RPBE-D3//r2SCAN+rVV10 run on XeF2 on α-cristobalite SiO2(101) with 2.4 trimethylsiloxy and 2.4 OH groups per nm², coverage 0.61 per nm², reacted: split into Xe (unbound), F (on Si) and CH3F (with CH3 from the surface, unbound), 2 Xe-F bonds opened (remark: not checked against measurements; one of several forms of this termination; other products may be lower) finished: reactive adsorption energy from the gas (negative if exothermic) = -4.97 eV
RPBE-D3//r2SCAN+rVV10 run on SiH2 adsorbed on H-terminated Si(111), with one H on each top Si atom, coverage 0.87 per nm², reacted: SiH3 (with H from the surface, on Si) (remark: not checked against measurements) finished: reactive adsorption energy from the gas (negative if exothermic) = -2.74 eV
rev-vdW-DF2 run on NEt3 adsorbed on Ru(0001), with a full layer of H in fcc hollows, coverage 0.99 per nm², reacted: C6H16N (with H from the surface, unbound) (remark: not checked against measurements; other products may be lower) finished: reactive adsorption energy from the gas (negative if exothermic) = -0.69 eV
HSE06-D3//r2SCAN+rVV10 run on WCl6 on the hydroxylated (-111) facet of monoclinic-phase HfO2 bearing both terminal (2.3 nm⁻²) and bridging (2.3 nm⁻²) OH, coverage 0.76 per nm², reacted: split into WCl5 (on Hf and O) and Cl (on Hf), 1 W-Cl bond opened (remark: not checked against measurements; other products may be lower) finished: reactive adsorption energy from the gas (negative if exothermic) = -3.67 eV
vdW-DF2 run on NbCl5 adsorbed on the clean Rh(111) surface, coverage 1.01 per nm², reacted: split into NbCl4 (on Rh) and Cl (on Rh), 1 Nb-Cl bond opened (remark: the same calculation in r2SCAN+rVV10 missed its lab check; other products may be lower) finished: reactive adsorption energy from the gas (negative if exothermic) = -2.43 eV
rev-vdW-DF2//r2SCAN+rVV10 run on adsorbed HF on a fluorinated wz-ZnO (10-10) surface carrying 11.9 F atoms per nm², coverage 0.75 per nm², reacted: split into F (on Zn) and H (on O), 1 F-H bond opened (remark: not checked against measurements; the surface is metastable, as it has a lower form; other products may be lower) finished: reactive adsorption energy from the gas (negative if exothermic) = -0.89 eV
rev-vdW-DF2//r2SCAN+rVV10 run on SiH3Cl on bare alpha-Al2O3(0001), coverage 0.73 per nm², reacted: split into SiH3 (on O) and Cl (on Al), 1 Si-Cl bond opened (remark: not checked against measurements; other products may be lower) finished: reactive adsorption energy from the gas (negative if exothermic) = -1.82 eV
rev-vdW-DF2//r2SCAN+rVV10 run on ZnMe2 adsorbed on hydroxylated bixbyite In2O3(111), with 3.4 bridging OH per nm², coverage 0.56 per nm², reacted: split into ZnCH3 (on O) and CH3 (on O), 1 Zn-C bond opened (remark: not checked against measurements; electrons probably enter the slab's conduction band, so it's sensitive to the cell and method; other products may be lower) finished: reactive adsorption energy from the gas (negative if exothermic) = -1.50 eV
rev-vdW-DF2//r2SCAN+rVV10 run on HCl adsorbed on hydroxylated monoclinic ZrO2(-111), with 2.3 terminal OH, 2.3 bridging OH and 2.3 H2O per nm², coverage 0.75 per nm², reacted: split into Cl (on Zr) and H (on O), 1 Cl-H bond opened (remark: not checked against measurements; other products may be lower) finished: reactive adsorption energy from the gas (negative if exothermic) = -1.53 eV
r2SCAN+rVV10 run on acetic acid adsorbed on bare amorphous InGaZnO4, coverage 0.86 per nm², reacted: split into C2H3O2 (on In and Zn) and H (on O), 1 O-H bond opened (remark: not checked against measurements; one small patch, and a learned potential made the glass; other products may be lower) finished: reactive adsorption energy from the gas (negative if exothermic) = -2.43 eV
r2SCAN+rVV10 run on SiHCl3 adsorbed on the clean W(110) surface, coverage 0.88 per nm², reacted: split into SiHCl2 (on W) and Cl (on W), 1 Si-Cl bond opened (remark: this method missed its lab check; other products may be lower) finished: reactive adsorption energy from the gas (negative if exothermic) = -3.80 eV
vdW-DF2 run on octafluorocyclobutane adsorbed on bare θ-TaN(0001), ending in Ta, coverage 1.12 per nm², reacted: split into C4F6 (unbound) and 2 × F (on Ta), 2 C-F bonds opened (remark: the same calculation in r2SCAN+rVV10 missed its lab check; the surface is metastable, as it has a lower form; other products may be lower) finished: reactive adsorption energy from the gas (negative if exothermic) = -5.23 eV
ωB97M-V//r2SCAN+rVV10 run on acetic acid adsorbed on bare β-Si3N4(0001), coverage 0.67 per nm², reacted: split into C2H3O (on N and Si) and OH (on Si), 1 C-O bond opened (remark: not checked against measurements; the surface is metastable, as it has a lower form; other products may be lower) finished: reactive adsorption energy from the gas (negative if exothermic) = -6.07 eV
r2SCAN+rVV10 run on Mo(C6H6)2 adsorbed on the clean Mo(110) surface, coverage 0.89 per nm², reacted: split into MoC12H11 (on Mo) and H (on Mo), 3 Mo-C and 2 C-H bonds opened and 1 Mo-H bond formed (remark: this method missed its lab check; other products may be lower) finished: reactive adsorption energy from the gas (negative if exothermic) = -4.26 eV
ωB97M-V//r2SCAN+rVV10 run on Ti(NMe2)4 adsorbed on hydroxylated anatase TiO2(001), with 4.7 terminal OH per nm², coverage 0.78 per nm², reacted: TiC8H25N4 (with H from the surface, on O) (remark: not checked against measurements; the real surface's reconstruction is left out; other products may be lower) finished: reactive adsorption energy from the gas (negative if exothermic) = -1.97 eV
ωB97M-V//r2SCAN+rVV10 run on amorphous Si2N2O surface (NH2: 1.7 nm⁻², OH: 3.4 nm⁻², NH: 3.4 nm⁻²) with adsorbed CF2, coverage 0.85 per nm², reacted: its C on 1 N and 1 Si, inserted into a surface bond, and in the surface 1 Si-N bond opened (remark: not checked against measurements; one small patch, and a learned potential made the glass; the surface is metastable, as it has a lower form; other products may be lower) finished: reactive adsorption energy from the gas (negative if exothermic) = -2.26 eV